First-principles data

HfAgGa (P-6m2) | PET-OMat-S (machine-learned potential) | elastic stiffness coefficient c44 48.83 GPa | highest Γ-point phonon frequency of the simulation cell 209.3 cm^-1 | ν (Hill average) 0.301 | aggregate compressional wave velocity VP 4.151 km s⁻¹ | vt (polycrystal) 2.213 km s⁻¹ | θD from the mean sound velocity 279.8 K
CdGaPt2 (P4/mmm, #123) | PET-OMat-S (machine-learned potential) | elastic stiffness coefficient c44 43.26 GPa | ν (Hill average) 0.390 | aggregate compressional wave velocity VP 3.645 km s⁻¹ | vt (polycrystal) 1.550 km s⁻¹ | θD from the mean sound velocity 205.4 K
AgLu2Mg (Fm-3m, #225) | HSE06 hybrid DFT | elastic stiffness coefficient c44 43.29 GPa | ν (Hill average) 0.273 | aggregate compressional wave velocity VP 3.440 km s⁻¹ | vt (polycrystal) 1.923 km s⁻¹ | θD from the mean sound velocity 219.8 K
Co2GaTi3 (P4/mmm, #123) | MACE-MPA-0 (machine-learned potential) | elastic stiffness coefficient c44 52.53 GPa | ν (Hill average) 0.352 | aggregate compressional wave velocity VP 5.658 km s⁻¹ | vt (polycrystal) 2.706 km s⁻¹ | θD from the mean sound velocity 375.4 K
CCoV2 (R3m, #160) | PET-OMat-S (machine-learned potential) | elastic stiffness coefficient c44 44.63 GPa | ν (Hill average) 0.329 | aggregate compressional wave velocity VP 6.757 km s⁻¹ | vt (polycrystal) 3.412 km s⁻¹ | θD from the mean sound velocity 514.0 K
Cu2SbTe (P-6m2) | MACE-MPA-0 (machine-learned potential) | elastic stiffness coefficient c44 15.02 GPa | ν (Hill average) 0.397 | aggregate compressional wave velocity VP 3.389 km s⁻¹ | vt (polycrystal) 1.399 km s⁻¹ | θD from the mean sound velocity 172.0 K
BaPtSnZn2 (I4mm, #107) | PET-OMat-S (machine-learned potential) | elastic stiffness coefficient c44 17.77 GPa | ν (Hill average) 0.370 | aggregate compressional wave velocity VP 3.116 km s⁻¹ | vt (polycrystal) 1.415 km s⁻¹ | θD from the mean sound velocity 164.5 K
CTiV (P-3m1, #164), superlattice period 2 + 2 | GFN1-xTB (tight binding) | elastic stiffness coefficient c44 62.99 GPa | ν (Hill average) 0.292 | aggregate compressional wave velocity VP 7.060 km s⁻¹ | vt (polycrystal) 3.823 km s⁻¹ | θD from the mean sound velocity 562.3 K
CaLu2Ru (P4/mmm, #123) | PET-OMat-S (machine-learned potential) | elastic stiffness coefficient c44 19.93 GPa | ν (Hill average) 0.273 | aggregate compressional wave velocity VP 3.287 km s⁻¹ | vt (polycrystal) 1.838 km s⁻¹ | θD from the mean sound velocity 204.1 K
CaF6InNa (P3, #143) | SevenNet-0 (machine-learned potential) | elastic stiffness coefficient c44 35.49 GPa | ν (Hill average) 0.309 | aggregate compressional wave velocity VP 5.419 km s⁻¹ | vt (polycrystal) 2.849 km s⁻¹ | θD from the mean sound velocity 412.4 K
BaCdCu2Zn (I-4m2, #119) | SevenNet-l3i5 (machine-learned potential) | elastic stiffness coefficient c44 22.15 GPa | ν (Hill average) 0.366 | aggregate compressional wave velocity VP 3.089 km s⁻¹ | vt (polycrystal) 1.421 km s⁻¹ | θD from the mean sound velocity 169.2 K
Hf3MoRu2 (P4/mmm, #123) | GGA-PBEsol | elastic stiffness coefficient c44 80.75 GPa | directionally averaged bare plasma frequency 5.405 eV | in-plane Drude plasma frequency 5.801 eV | Drude plasma energy ħω_p along the c axis 4.510 eV | ρ × λ (directional average) 9.880 10⁻¹⁶ Ω m² | in-plane ρ0 × λ (⊥ c) 8.328 10⁻¹⁶ Ω m²
K2Li2SeTe (P4mm, #99) | PET-OMat-S (machine-learned potential) | elastic stiffness coefficient c44 11.98 GPa | ν (Hill average) 0.235 | aggregate compressional wave velocity VP 3.622 km s⁻¹ | vt (polycrystal) 2.132 km s⁻¹ | θD from the mean sound velocity 232.6 K
AsInLi (P-3m1, #164) | GGA-PBEsol | elastic stiffness coefficient c44 26.71 GPa | ν (Hill average) 0.240 | aggregate compressional wave velocity VP 4.082 km s⁻¹ | vt (polycrystal) 2.388 km s⁻¹ | θD from the mean sound velocity 279.2 K
BeGeK2Te4 (I-4, #82) | PET-OMat-S (machine-learned potential) | elastic stiffness coefficient c44 10.67 GPa | ν (Hill average) 0.366 | aggregate compressional wave velocity VP 2.643 km s⁻¹ | vt (polycrystal) 1.215 km s⁻¹ | θD from the mean sound velocity 124.7 K
AgGa2NaS4 (I-4, #82) | MACE-MPA-0+D3(BJ) (machine-learned potential) | elastic stiffness coefficient c44 22.25 GPa | ν (Hill average) 0.361 | aggregate compressional wave velocity VP 4.367 km s⁻¹ | vt (polycrystal) 2.034 km s⁻¹ | θD from the mean sound velocity 243.6 K
IrPTi (F-43m, #216) | WC | elastic stiffness coefficient c44 89.43 GPa | ν (Hill average) 0.346 | aggregate compressional wave velocity VP 5.549 km s⁻¹ | vt (polycrystal) 2.695 km s⁻¹ | θD from the mean sound velocity 358.7 K
AlCaSiZn2 (I-4m2, #119) | SevenNet-0 (machine-learned potential) | elastic stiffness coefficient c44 15.41 GPa | ν (Hill average) 0.387 | aggregate compressional wave velocity VP 4.645 km s⁻¹ | vt (polycrystal) 1.995 km s⁻¹ | θD from the mean sound velocity 251.9 K
As2Ga2InSb (P3m1, #156) | GGA-PBEsol | elastic stiffness coefficient c44 25.50 GPa | ν (Hill average) 0.273 | calculated Vickers hardness (empirical relation) 4.470 GPa | aggregate compressional wave velocity VP 4.151 km s⁻¹ | vt (polycrystal) 2.321 km s⁻¹ | θD from the mean sound velocity 258.1 K
Al3Mo2Ni (R-3m, #166) | PET-OMat-S (machine-learned potential) | elastic stiffness coefficient c44 106.0 GPa | ν (Hill average) 0.219 | aggregate compressional wave velocity VP 6.815 km s⁻¹ | vt (polycrystal) 4.090 km s⁻¹ | θD from the mean sound velocity 558.6 K
Co2Ir3Ti3 (P-62m, #189) | HSE06 hybrid DFT | elastic stiffness coefficient c44 63.18 GPa | ν (Hill average) 0.353 | aggregate compressional wave velocity VP 5.312 km s⁻¹ | vt (polycrystal) 2.531 km s⁻¹ | θD from the mean sound velocity 355.9 K
Bi2ScTi2Zr (I4mm, #107) | MACE-MPA-0 (machine-learned potential) | elastic stiffness coefficient c44 33.38 GPa | ν (Hill average) 0.319 | aggregate compressional wave velocity VP 4.074 km s⁻¹ | vt (polycrystal) 2.099 km s⁻¹ | θD from the mean sound velocity 249.6 K
SiTiZn2 (P4/mmm, #123) | PET-OMat-S (machine-learned potential) | elastic stiffness coefficient c44 73.05 GPa | ν (Hill average) 0.254 | aggregate compressional wave velocity VP 5.822 km s⁻¹ | vt (polycrystal) 3.344 km s⁻¹ | θD from the mean sound velocity 454.6 K
C2NbV2 (R-3m, #166) | MACE-MPA-0 (machine-learned potential) | elastic stiffness coefficient c44 84.89 GPa | ν (Hill average) 0.289 | aggregate compressional wave velocity VP 7.630 km s⁻¹ | vt (polycrystal) 4.153 km s⁻¹ | θD from the mean sound velocity 617.6 K
RhNiAl2 (P4/mmm) | SevenNet-l3i5 (machine-learned potential) | elastic stiffness coefficient c44 59.74 GPa | ν (Hill average) 0.384 | aggregate compressional wave velocity VP 5.867 km s⁻¹ | vt (polycrystal) 2.542 km s⁻¹ | θD from the mean sound velocity 363.5 K
Ba3MgN2O (P4/mmm, #123) | GGA-PBEsol | elastic stiffness coefficient c44 19.91 GPa | ν (Hill average) 0.311 | aggregate compressional wave velocity VP 4.301 km s⁻¹ | vt (polycrystal) 2.253 km s⁻¹ | θD from the mean sound velocity 266.5 K
MnNi7 (Fm-3m, #225) | GGA-PBEsol | elastic stiffness coefficient c44 152.3 GPa | max. atomic spin moment ms 3.154 Bohr magnetons | ν (Hill average) 0.286 | aggregate compressional wave velocity VP 6.312 km s⁻¹ | vt (polycrystal) 3.457 km s⁻¹ | θD from the mean sound velocity 522.0 K
Ga2LaSi2Y (P-3m1, #164) | PET-OMat-S (machine-learned potential) | elastic stiffness coefficient c44 63.49 GPa | ν (Hill average) 0.213 | aggregate compressional wave velocity VP 4.957 km s⁻¹ | vt (polycrystal) 2.993 km s⁻¹ | θD from the mean sound velocity 355.0 K
Cd4Mg3S5Se2 (R3m, #160) | MACE-MPA-0 (machine-learned potential) | elastic stiffness coefficient c44 13.75 GPa | ν (Hill average) 0.355 | aggregate compressional wave velocity VP 4.272 km s⁻¹ | vt (polycrystal) 2.025 km s⁻¹ | θD from the mean sound velocity 228.6 K
BaLi4P2 (R-3m, #166) | PET-OMAD-S (machine-learned potential) | elastic stiffness coefficient c44 25.02 GPa | ν (Hill average) 0.194 | aggregate compressional wave velocity VP 5.265 km s⁻¹ | vt (polycrystal) 3.245 km s⁻¹ | θD from the mean sound velocity 401.9 K
Ba4Se3Te (I4/mmm, #139) | PET-MAD-S 1.6+D3(BJ) (machine-learned potential) | elastic stiffness coefficient c44 16.71 GPa | ν (Hill average) 0.244 | aggregate compressional wave velocity VP 3.725 km s⁻¹ | vt (polycrystal) 2.167 km s⁻¹ | θD from the mean sound velocity 213.6 K
CdCu2S4Si (I-42m, #121) | PET-OMAD-S (machine-learned potential) | elastic stiffness coefficient c44 39.68 GPa | ν (Hill average) 0.342 | aggregate compressional wave velocity VP 5.235 km s⁻¹ | vt (polycrystal) 2.567 km s⁻¹ | θD from the mean sound velocity 323.7 K